Simulation summary

Crystal, Case, Method, Remark, Result
fcc Ir(110) roughened by a half-monolayer strip of its own atoms between two straight steps, "step separation ~15.4 Å, 84 Å² surface supercell", r2SCAN + Boltzmann transport, this method missed its lab check, "diffuseness 1 - p of electron scattering (share of drift momentum lost, 0 if specular) 0.677; added resistivity times thickness per surface of a thick film (averaged over current directions) 4.73 μΩ cm nm; added resistivity times thickness per surface of a thick film (current along [1-10], parallel to the steps) 3.01 μΩ cm nm; added resistivity times thickness per surface of a thick film (current along [001], across the steps) 6.46 μΩ cm nm"
fcc Rh(100) surface covered by a thin TiN layer quenched from the melt, "layer with 43 atoms nm⁻², mean of 2 structures, cell cross-section 116 Å²", LAK + Boltzmann transport, "the same calculation in r2SCAN missed its lab check; a learned potential made the layer; so thin a layer can crystallize, which makes the result depend on the cell", "diffuseness 1 - p of electron scattering (share of drift momentum lost, 0 if specular) 0.760; added resistivity times thickness per surface of a thick film 5.02 μΩ cm nm"
Al-terminated θ-CuAl2(110) with one adsorbed Ru atom per cell, "cut with its top layer 1.35 Å above the next (Al) layer, termination variant 1, 163 Å² surface cell", r2SCAN + Boltzmann transport, this method missed its lab check on pure metals, "diffuseness 1 - p of electron scattering (share of drift momentum lost, 0 if specular) 0.639; added resistivity times thickness per surface of a thick film (averaged over current directions) 8.37 μΩ cm nm; added resistivity times thickness per surface of a thick film (current along [001]) 7.39 μΩ cm nm; added resistivity times thickness per surface of a thick film (current along [1-10]) 9.34 μΩ cm nm; diffuse-scattering cross-section per defect 41.2 Å²; rise in resistivity times thickness over the clean surface's, scaled to one defect per nm² 5.39 μΩ cm nm"
D022 Al3Hf(112) under a thin melt-quenched Al2O3 layer, "layer with 52 atoms nm⁻², mean of 2 structures, cell cross-section 116 Å²", PBEsol+SOC + Boltzmann transport, the same calculation in r2SCAN missed its lab check on pure metals; a learned potential made the layer, "diffuseness 1 - p of electron scattering (share of drift momentum lost, 0 if specular) 0.854; added resistivity times thickness per surface of a thick film (averaged over current directions) 22.83 μΩ cm nm; added resistivity times thickness per surface of a thick film (current along [11-1]) 26.43 μΩ cm nm; added resistivity times thickness per surface of a thick film (current along [1-10]) 19.24 μΩ cm nm"
fcc Cu(111) surface covered by a thin Al₂O₃ layer quenched from the melt, "layer with 51 atoms nm⁻², mean of 2 structures, cell cross-section 89 Å²", LAK + Boltzmann transport, the same calculation in r2SCAN missed its lab check; a learned potential made the layer, "diffuseness 1 - p of electron scattering (share of drift momentum lost, 0 if specular) 0.662; added resistivity times thickness per surface of a thick film 7.77 μΩ cm nm"
"Cl/NiSi₂(111) (fluorite, Si-terminated, 4.0 Cl atoms/nm², random deposition + anneal)", "avg. of 2 samples in a 151 Å² surface cell, top layer to next (Ni) layer 0.78 Å as cut", PBEsol + Boltzmann transport, the same calculation in r2SCAN missed its lab check on pure metals; the samples are probably one ordered structure, "diffuseness 1 - p of electron scattering (share of drift momentum lost, 0 if specular) 0.567; added resistivity times thickness per surface of a thick film 16.05 μΩ cm nm"
ruthenium (0001) surface (hcp) with one tantalum adatom in each surface cell, lateral cell area of 101 Å², LAK + Boltzmann transport, the same calculation in r2SCAN missed its lab check, "diffuseness 1 - p of electron scattering (share of drift momentum lost, 0 if specular) 0.496; added resistivity times thickness per surface of a thick film 3.56 μΩ cm nm; diffuse-scattering cross-section per defect 46.7 Å²; rise in resistivity times thickness over the clean surface's, scaled to one defect per nm² 3.35 μΩ cm nm"
SiO₂/RhSi(010) interface with a thin melt-quenched SiO₂ layer on MnP-type RhSi, "layer with 38 atoms nm⁻², mean of 2 structures, cell cross-section 142 Å²", r2SCAN + Boltzmann transport, this method missed its lab check on pure metals; a learned potential made the layer, "diffuseness 1 - p of electron scattering (share of drift momentum lost, 0 if specular) 0.929; added resistivity times thickness per surface of a thick film (averaged over current directions) 185.01 μΩ cm nm; added resistivity times thickness per surface of a thick film (current along [100]) 322.54 μΩ cm nm; added resistivity times thickness per surface of a thick film (current along [001]) 48.81 μΩ cm nm"
"clean, atomically smooth (110) surface of body-centered cubic molybdenum", lateral cell area of 112 Å², PBEsol + Boltzmann transport, the same calculation in r2SCAN missed its lab check, "diffuseness 1 - p of electron scattering (share of drift momentum lost, 0 if specular) 0.108; added resistivity times thickness per surface of a thick film (averaged over current directions) 1.11 μΩ cm nm; added resistivity times thickness per surface of a thick film (current along [001]) 1.26 μΩ cm nm; added resistivity times thickness per surface of a thick film (current along [1-10]) 0.95 μΩ cm nm; diffuseness 1 - p of electron scattering (share of drift momentum lost, 0 if specular) (before relaxation) 0.114; added resistivity times thickness per surface of a thick film (if it were fully diffuse) 10.25 μΩ cm nm"
I4/mmm Pt2Si(112) with one adsorbed H atom per cell, lateral cell area of 137 Å², r2SCAN + Boltzmann transport, this method missed its lab check on pure metals, "diffuseness 1 - p of electron scattering (share of drift momentum lost, 0 if specular) 0.840; added resistivity times thickness per surface of a thick film (averaged over current directions) 25.19 μΩ cm nm; added resistivity times thickness per surface of a thick film (current along [11-1]) 21.31 μΩ cm nm; added resistivity times thickness per surface of a thick film (current along [1-10]) 29.05 μΩ cm nm; diffuse-scattering cross-section per defect 7.0 Å²; rise in resistivity times thickness over the clean surface's, scaled to one defect per nm² 2.11 μΩ cm nm"
"NiAl(111)-Al (CsCl prototype), flat clean surface", lateral cell area of 128 Å², LAK + Boltzmann transport, the same calculation in r2SCAN missed its lab check on pure metals, "diffuseness 1 - p of electron scattering (share of drift momentum lost, 0 if specular) 0.778; added resistivity times thickness per surface of a thick film 12.34 μΩ cm nm; diffuseness 1 - p of electron scattering (share of drift momentum lost, 0 if specular) (before relaxation) 0.780; added resistivity times thickness per surface of a thick film (if it were fully diffuse) 15.86 μΩ cm nm"
CsCl-type RhAl(110) with an ordered adlayer of one H atom per primitive surface cell, "single primitive cell in the surface plane, no lateral supercell", PBEsol + Boltzmann transport, the same calculation in r2SCAN missed its lab check on pure metals; the layer's order was imposed; the layer has no moiré or disorder to scatter from, "diffuseness 1 - p of electron scattering (share of drift momentum lost, 0 if specular) 0.108; added resistivity times thickness per surface of a thick film (averaged over current directions) 2.98 μΩ cm nm; added resistivity times thickness per surface of a thick film (current along [001]) 1.74 μΩ cm nm; added resistivity times thickness per surface of a thick film (current along [1-10]) 4.20 μΩ cm nm"
"flat, adsorbate-free fcc Rh(110) surface", lateral cell area of 123 Å², PBEsol + Boltzmann transport, the same calculation in r2SCAN missed its lab check, "diffuseness 1 - p of electron scattering (share of drift momentum lost, 0 if specular) 0.481; added resistivity times thickness per surface of a thick film (averaged over current directions) 2.88 μΩ cm nm; added resistivity times thickness per surface of a thick film (current along [1-10]) 2.15 μΩ cm nm; added resistivity times thickness per surface of a thick film (current along [001]) 3.61 μΩ cm nm; diffuseness 1 - p of electron scattering (share of drift momentum lost, 0 if specular) (before relaxation) 0.547; added resistivity times thickness per surface of a thick film (if it were fully diffuse) 6.00 μΩ cm nm"
"Hf₂Si(101)-Hf (CuAl₂ prototype), flat clean surface", "as-cut spacing of 0.38 Å from the top layer to the (Si) layer below, primitive surface cell", r2SCAN + Boltzmann transport, this method missed its lab check on pure metals, "diffuseness 1 - p of electron scattering (share of drift momentum lost, 0 if specular) 0.649; added resistivity times thickness per surface of a thick film (averaged over current directions) 39.88 μΩ cm nm; added resistivity times thickness per surface of a thick film (current along [010]) 33.38 μΩ cm nm; added resistivity times thickness per surface of a thick film (current along [10-1]) 46.29 μΩ cm nm; diffuseness 1 - p of electron scattering (share of drift momentum lost, 0 if specular) (before relaxation) 0.658; added resistivity times thickness per surface of a thick film (if it were fully diffuse) 61.43 μΩ cm nm"
"bcc W(100) with 8.1 O atoms per nm², deposited at random and annealed", "mean of 2 samples, 161 Å² surface cell", r2SCAN + Boltzmann transport, this method missed its lab check; the bare face reconstructs in this cell, "diffuseness 1 - p of electron scattering (share of drift momentum lost, 0 if specular) 0.778; added resistivity times thickness per surface of a thick film 15.13 μΩ cm nm"
"Si-terminated fluorite CoSi2(111) with a flat, clean surface", "cut with its top layer 1.53 Å above the next (Si) layer, primitive surface cell", LAK + Boltzmann transport, the same calculation in r2SCAN missed its lab check on pure metals, "diffuseness 1 - p of electron scattering (share of drift momentum lost, 0 if specular) 0.293; added resistivity times thickness per surface of a thick film 5.59 μΩ cm nm; diffuseness 1 - p of electron scattering (share of drift momentum lost, 0 if specular) (before relaxation) 0.288; added resistivity times thickness per surface of a thick film (if it were fully diffuse) 19.05 μΩ cm nm"
"fcc Cu(100) with 3.9 Cl atoms per nm², deposited at random and annealed", "mean of 2 samples, 102 Å² surface cell", PBEsol + Boltzmann transport, the same calculation in r2SCAN missed its lab check; the samples are probably one ordered structure, "diffuseness 1 - p of electron scattering (share of drift momentum lost, 0 if specular) 0.540; added resistivity times thickness per surface of a thick film 6.19 μΩ cm nm"
"Al-terminated D022 Al3Nb(101) with a flat, clean surface", "cut with its top layer 0.88 Å above the next (Al) layer, termination variant 1, primitive surface cell", LAK + Boltzmann transport, the same calculation in r2SCAN missed its lab check on pure metals, "diffuseness 1 - p of electron scattering (share of drift momentum lost, 0 if specular) 0.466; added resistivity times thickness per surface of a thick film (averaged over current directions) 73.27 μΩ cm nm; added resistivity times thickness per surface of a thick film (current along [010]) 39.81 μΩ cm nm; added resistivity times thickness per surface of a thick film (current along [10-1]) 106.54 μΩ cm nm; diffuseness 1 - p of electron scattering (share of drift momentum lost, 0 if specular) (before relaxation) 0.471; added resistivity times thickness per surface of a thick film (if it were fully diffuse) 157.07 μΩ cm nm"
fcc Al(111) surface covered by a thin Si₃N₄ layer quenched from the melt, "layer with 51 atoms nm⁻², mean of 2 structures, cell cross-section 111 Å²", PBEsol + Boltzmann transport, the same calculation in r2SCAN missed its lab check; a learned potential made the layer, "diffuseness 1 - p of electron scattering (share of drift momentum lost, 0 if specular) 0.917; added resistivity times thickness per surface of a thick film 8.18 μΩ cm nm"
MnP-type PdSi(010) roughened by a half-monolayer strip of its own atoms between two straight steps, "step separation ~12.3 Å, 137 Å² surface supercell", LAK + Boltzmann transport, the same calculation in r2SCAN missed its lab check on pure metals, "diffuseness 1 - p of electron scattering (share of drift momentum lost, 0 if specular) 0.763; added resistivity times thickness per surface of a thick film (averaged over current directions) 17.28 μΩ cm nm; added resistivity times thickness per surface of a thick film (current along [100], parallel to the steps) 10.68 μΩ cm nm; added resistivity times thickness per surface of a thick film (current along [001], across the steps) 23.77 μΩ cm nm"
MnP-type NiSi(010) under a thin melt-quenched SiOCH layer, "layer of 50 atoms per nm², mean of 2 samples, 114 Å² surface cell", r2SCAN + Boltzmann transport, this method missed its lab check on pure metals; a learned potential made the layer, "diffuseness 1 - p of electron scattering (share of drift momentum lost, 0 if specular) 0.847; added resistivity times thickness per surface of a thick film (averaged over current directions) 18.37 μΩ cm nm; added resistivity times thickness per surface of a thick film (current along [100]) 14.20 μΩ cm nm; added resistivity times thickness per surface of a thick film (current along [001]) 22.53 μΩ cm nm"
"HfAl(010)-Hf (CrB prototype), flat clean surface", "as-cut spacing of 1.00 Å from the top layer to the (Al) layer below, primitive surface cell", PBEsol + Boltzmann transport, the same calculation in r2SCAN missed its lab check on pure metals, "diffuseness 1 - p of electron scattering (share of drift momentum lost, 0 if specular) 0.083; added resistivity times thickness per surface of a thick film (averaged over current directions) 1.62 μΩ cm nm; added resistivity times thickness per surface of a thick film (current along [100]) 0.40 μΩ cm nm; added resistivity times thickness per surface of a thick film (current along [001]) 2.83 μΩ cm nm; diffuseness 1 - p of electron scattering (share of drift momentum lost, 0 if specular) (before relaxation) 0.059; added resistivity times thickness per surface of a thick film (if it were fully diffuse) 19.50 μΩ cm nm"
"D513 Cu2Al3(11-20) with a flat, clean surface", primitive surface cell, LAK + Boltzmann transport, the same calculation in r2SCAN missed its lab check on pure metals, "diffuseness 1 - p of electron scattering (share of drift momentum lost, 0 if specular) 0.309; added resistivity times thickness per surface of a thick film (averaged over current directions) 8.80 μΩ cm nm; added resistivity times thickness per surface of a thick film (current along [0001]) 11.84 μΩ cm nm; added resistivity times thickness per surface of a thick film (current along [1-100]) 5.71 μΩ cm nm; diffuseness 1 - p of electron scattering (share of drift momentum lost, 0 if specular) (before relaxation) 0.278; added resistivity times thickness per surface of a thick film (if it were fully diffuse) 28.44 μΩ cm nm"
Al₂O₃/Ru₂Al₃(110) interface with a thin melt-quenched Al₂O₃ layer on Os₂Al₃-type Ru₂Al₃, "layer with 51 atoms nm⁻², mean of 2 structures, cell cross-section 155 Å²", PBEsol + Boltzmann transport, the same calculation in r2SCAN missed its lab check on pure metals; a learned potential made the layer, "diffuseness 1 - p of electron scattering (share of drift momentum lost, 0 if specular) 0.854; added resistivity times thickness per surface of a thick film (averaged over current directions) 42.29 μΩ cm nm; added resistivity times thickness per surface of a thick film (current along [1-10]) 29.40 μΩ cm nm; added resistivity times thickness per surface of a thick film (current along [001]) 55.19 μΩ cm nm"
fcc Al(100) surface covered by a thin TiN layer quenched from the melt, "layer with 44 atoms nm⁻², mean of 2 structures, cell cross-section 128 Å²", PBEsol + Boltzmann transport, "the same calculation in r2SCAN missed its lab check; a learned potential made the layer; so thin a layer can crystallize, which makes the result depend on the cell", "diffuseness 1 - p of electron scattering (share of drift momentum lost, 0 if specular) 0.877; added resistivity times thickness per surface of a thick film 9.28 μΩ cm nm"
Al-terminated θ-CuAl2(110) under a thin melt-quenched TiN layer, "layer of 44 atoms per nm², mean of 2 samples, cut with its top layer 1.35 Å above the next (Al) layer, termination variant 1, 163 Å² surface cell", LAK + Boltzmann transport, "the same calculation in r2SCAN missed its lab check on pure metals; a learned potential made the layer; so thin a layer can crystallize, which makes the result depend on the cell", "diffuseness 1 - p of electron scattering (share of drift momentum lost, 0 if specular) 0.917; added resistivity times thickness per surface of a thick film (averaged over current directions) 12.33 μΩ cm nm; added resistivity times thickness per surface of a thick film (current along [001]) 11.38 μΩ cm nm; added resistivity times thickness per surface of a thick film (current along [1-10]) 13.27 μΩ cm nm"
Si-terminated fluorite CoSi2(111) under a monolayer of hexagonal BN, "slab cut with (Co) as the second layer, 0.77 Å beneath the top one, surface area per cell 147 Å²", r2SCAN + Boltzmann transport, this method missed its lab check on pure metals, "diffuseness 1 - p of electron scattering (share of drift momentum lost, 0 if specular) 0.314; added resistivity times thickness per surface of a thick film 5.92 μΩ cm nm"
"Si-terminated C54 TiSi2(011) with a flat, clean surface", "cut with its top layer 0.96 Å above the next (Ti) layer, primitive surface cell, with a the shortest axis and c the longest", LAK + Boltzmann transport, the same calculation in r2SCAN missed its lab check on pure metals, "diffuseness 1 - p of electron scattering (share of drift momentum lost, 0 if specular) 0.350; added resistivity times thickness per surface of a thick film (averaged over current directions) 8.42 μΩ cm nm; added resistivity times thickness per surface of a thick film (current along [100]) 5.41 μΩ cm nm; added resistivity times thickness per surface of a thick film (current along [01-1]) 11.42 μΩ cm nm; diffuseness 1 - p of electron scattering (share of drift momentum lost, 0 if specular) (before relaxation) 0.315; added resistivity times thickness per surface of a thick film (if it were fully diffuse) 24.04 μΩ cm nm"
thin melt-and-quench TiN overlayer on the (110) surface of bcc W, "layer with 44 atoms nm⁻², mean of 2 structures, cell cross-section 114 Å²", LAK + Boltzmann transport, "the same calculation in r2SCAN missed its lab check; a learned potential made the layer; so thin a layer can crystallize, which makes the result depend on the cell", "diffuseness 1 - p of electron scattering (share of drift momentum lost, 0 if specular) 0.637; added resistivity times thickness per surface of a thick film (averaged over current directions) 10.40 μΩ cm nm; added resistivity times thickness per surface of a thick film (current along [001]) 14.09 μΩ cm nm; added resistivity times thickness per surface of a thick film (current along [1-10]) 6.70 μΩ cm nm"
"Ta-capped fcc Cu(111) (thin cap, melt-quenched)", "layer with 26 atoms nm⁻², mean of 2 structures, cell cross-section 89 Å²", LAK + Boltzmann transport, "the same calculation in r2SCAN missed its lab check; a learned potential made the layer; so thin a layer can crystallize, which makes the result depend on the cell", "diffuseness 1 - p of electron scattering (share of drift momentum lost, 0 if specular) 0.847; added resistivity times thickness per surface of a thick film 9.94 μΩ cm nm"
Si-terminated C54 TiSi2(010) under a thin melt-quenched TiN layer, "layer of 44 atoms per nm², mean of 2 samples, cut with its top layer 0.72 Å above the next (Ti) layer, 163 Å² surface cell, with a the shortest axis and c the longest", LAK + Boltzmann transport, "the same calculation in r2SCAN missed its lab check on pure metals; a learned potential made the layer; the bare face reconstructs in this cell; so thin a layer can crystallize, which makes the result depend on the cell", "diffuseness 1 - p of electron scattering (share of drift momentum lost, 0 if specular) 0.815; added resistivity times thickness per surface of a thick film (averaged over current directions) 15.78 μΩ cm nm; added resistivity times thickness per surface of a thick film (current along [100]) 14.68 μΩ cm nm; added resistivity times thickness per surface of a thick film (current along [001]) 16.93 μΩ cm nm"
fcc Cu(110) under a thin melt-quenched TiN layer, "layer of 44 atoms per nm², mean of 2 samples, 108 Å² surface cell", r2SCAN + Boltzmann transport, "this method missed its lab check; a learned potential made the layer; so thin a layer can crystallize, which makes the result depend on the cell", "diffuseness 1 - p of electron scattering (share of drift momentum lost, 0 if specular) 0.906; added resistivity times thickness per surface of a thick film (averaged over current directions) 11.92 μΩ cm nm; added resistivity times thickness per surface of a thick film (current along [1-10]) 11.54 μΩ cm nm; added resistivity times thickness per surface of a thick film (current along [001]) 12.29 μΩ cm nm"